At the LDA on r2SCAN+rVV10 geometries level, an isolated slab with 8 metal-atom layers built from bulk P42/nmc ZrO2 in the (100) orientation (H2O adsorbed on both surfaces at 4 per 37 Å² each, indexed to lattice parameters 3.6, 3.6 and 5.2 Å) (remark: not checked against measurements; some molecules are loosely bound and turn easily; sensitive to the arrangement of H) shows a magnitude of the vacuum-level step across the film of 0.01 eV.
At the r2SCAN on r2SCAN+rVV10 geometries level, a free-standing Hf0.5Zr0.5O2 slab (parent phase: monoclinic P21/c, orientation: (111), cation layers: 5) (5 H2O adsorbed on each side of the slab per 49 Å² cell, alternating Hf and Zr cation planes) (remark: not checked against measurements; some molecules are loosely bound and turn easily; sensitive to the arrangement of H) shows a magnitude of the vacuum-level step across the film of 0.09 eV.
According to PBEsol on r2SCAN+rVV10 geometries, an antipolar o-HfO2 (100) film (Pbca, freestanding, 6 cation layers thick) (HCl adsorbed on both surfaces at 2 per 26 Å² each, indexed to lattice parameters 10.0, 5.2 and 5.0 Å) (remark: not checked against measurements; sensitive to the arrangement of H) has a magnitude of the vacuum-level step across the film of 0.00 eV.